Computed values

According to r²SCAN, the (101) surface of Ti6GeSi (space group P-4) has a surface energy of 1.99 J/m².